DFT results

* Ge0.78125Si0.21875/Ge0.65625Si0.34375 heterojunction, strained to Si0.75Ge0.25 (110): HSE06+SOC CBM of Ge0.65625Si0.34375 relative to Ge0.78125Si0.21875 -0.034 eV, VBM of Ge0.78125Si0.21875 relative to Ge0.65625Si0.34375 0.131 eV, calculated band gap E_g of Ge0.78125Si0.21875 0.631 eV, calculated band gap E_g of Ge0.65625Si0.34375 0.728 eV
* GaP0.5625As0.4375/In0.5625Al0.4375As0.6875P0.3125 heterojunction, strained to GaAs (001): HSE06+SOC CBM of In0.5625Al0.4375As0.6875P0.3125 relative to GaP0.5625As0.4375 -0.108 eV, VBM of GaP0.5625As0.4375 relative to In0.5625Al0.4375As0.6875P0.3125 0.039 eV, calculated band gap E_g of GaP0.5625As0.4375 1.711 eV, calculated band gap E_g of In0.5625Al0.4375As0.6875P0.3125 1.642 eV
* Al0.5Ga0.5As0.6875Sb0.3125/AlAs0.6875Sb0.3125 on AlAs0.6875Sb0.3125(001): HSE06+SOC CBM of AlAs0.6875Sb0.3125 relative to Al0.5Ga0.5As0.6875Sb0.3125 -0.100 eV, VBM of Al0.5Ga0.5As0.6875Sb0.3125 relative to AlAs0.6875Sb0.3125 0.242 eV, calculated band gap E_g of Al0.5Ga0.5As0.6875Sb0.3125 1.457 eV, calculated band gap E_g of AlAs0.6875Sb0.3125 1.599 eV
* Y0.5La0.5ScO3/BaTi0.75Sn0.25O3 heterojunction, strained to BaTi0.75Sn0.25O3 (001): a dielectric-dependent hybrid+SOC (remark: this method failed a lab check: barrier for electrons) CBM of BaTi0.75Sn0.25O3 relative to Y0.5La0.5ScO3 -2.644 eV
* Ga0.1875In0.8125As/In0.125Al0.875As0.8125Sb0.1875 heterojunction, strained to InP (110): HSE06+SOC CBM of In0.125Al0.875As0.8125Sb0.1875 relative to Ga0.1875In0.8125As 0.950 eV, VBM of Ga0.1875In0.8125As relative to In0.125Al0.875As0.8125Sb0.1875 0.302 eV, calculated band gap E_g of Ga0.1875In0.8125As 0.460 eV, calculated band gap E_g of In0.125Al0.875As0.8125Sb0.1875 1.712 eV
* In0.6875Al0.3125As0.375Sb0.625/In0.9375Ga0.0625As0.5Sb0.5 heterojunction, strained to InAs (001): HSE06+SOC CBM of In0.9375Ga0.0625As0.5Sb0.5 relative to In0.6875Al0.3125As0.375Sb0.625 -0.454 eV, VBM of In0.6875Al0.3125As0.375Sb0.625 relative to In0.9375Ga0.0625As0.5Sb0.5 -0.065 eV, calculated band gap E_g of In0.6875Al0.3125As0.375Sb0.625 0.602 eV, calculated band gap E_g of In0.9375Ga0.0625As0.5Sb0.5 0.083 eV
* InAs/InP0.3125As0.6875 heterojunction, strained to InAs0.9375P0.0625 (001): HSE06+SOC CBM of InP0.3125As0.6875 relative to InAs 0.137 eV, VBM of InAs relative to InP0.3125As0.6875 0.088 eV, calculated band gap E_g of InAs 0.306 eV, calculated band gap E_g of InP0.3125As0.6875 0.531 eV
* KNb0.5Ta0.5O3/AgTaO3 heterojunction, strained to KNb0.5Ta0.5O3 (001): a dielectric-dependent hybrid+SOC (remark: this method failed a lab check: barrier for electrons) CBM of AgTaO3 relative to KNb0.5Ta0.5O3 0.519 eV
* Ga0.5625Al0.4375N/Ga0.25Al0.75N heterojunction, strained to AlN (0001): HSE06+SOC CBM of Ga0.25Al0.75N relative to Ga0.5625Al0.4375N 0.428 eV, calculated band gap E_g of Ga0.5625Al0.4375N 4.265 eV, calculated band gap E_g of Ga0.25Al0.75N 5.042 eV
* Si0.5Ge0.5/Si0.9375Sn0.0625 on Si(001): HSE06+SOC CBM of Si0.9375Sn0.0625 relative to Si0.5Ge0.5 -0.202 eV, VBM of Si0.5Ge0.5 relative to Si0.9375Sn0.0625 0.267 eV, calculated band gap E_g of Si0.5Ge0.5 0.781 eV, calculated band gap E_g of Si0.9375Sn0.0625 0.846 eV
* GaSb0.5As0.5/Al0.625In0.375As heterojunction, strained to InP (001): HSE06+SOC CBM of Al0.625In0.375As relative to GaSb0.5As0.5 0.186 eV, VBM of GaSb0.5As0.5 relative to Al0.625In0.375As 0.684 eV, calculated band gap E_g of GaSb0.5As0.5 0.741 eV, calculated band gap E_g of Al0.625In0.375As 1.611 eV
* ZnSe/GaAs heterojunction, strained to Ge (110): HSE06+SOC (remark: this method failed a lab check: barrier for electrons) CBM of GaAs relative to ZnSe -0.057 eV; vs measured: the interface of GaAs with ZnSe: conduction band offset = 0.05 eV (in size, crystalline ZnSe on GaAs(100), photoemission)
* GaAs0.4375Sb0.5625/GaAs0.3125Sb0.6875 on AlAs0.5625Sb0.4375(110): HSE06+SOC CBM of GaAs0.3125Sb0.6875 relative to GaAs0.4375Sb0.5625 0.133 eV, VBM of GaAs0.4375Sb0.5625 relative to GaAs0.3125Sb0.6875 -0.135 eV, calculated band gap E_g of GaAs0.4375Sb0.5625 0.696 eV, calculated band gap E_g of GaAs0.3125Sb0.6875 0.694 eV
* GaN/In0.0625Al0.8125Ga0.125N on GaN(0001): HSE06+SOC CBM of In0.0625Al0.8125Ga0.125N relative to GaN 0.777 eV, calculated band gap E_g of GaN 3.223 eV, calculated band gap E_g of In0.0625Al0.8125Ga0.125N 4.462 eV
* LaScO3/Pb0.5Ca0.5TiO3 heterojunction, strained to SrSn0.25Ti0.75O3 (001): a dielectric-dependent hybrid+SOC (remark: this method failed a lab check: barrier for electrons) CBM of Pb0.5Ca0.5TiO3 relative to LaScO3 -2.570 eV
* In0.125Al0.5625Ga0.3125N/GaN heterojunction, strained to GaN (0001): HSE06+SOC CBM of GaN relative to In0.125Al0.5625Ga0.3125N -0.241 eV, calculated band gap E_g of In0.125Al0.5625Ga0.3125N 3.778 eV, calculated band gap E_g of GaN 3.223 eV